DFT results

* Be2ZnCd3SSe5 (space group P3m1): PET-OMAD-S (machine-learned potential) (remark: without LO-TO splitting) top zone-centre optical mode 532 1/cm
* Ga5PSb4 (space group R3m): PBE enthalpy of formation -0.16 eV atom⁻¹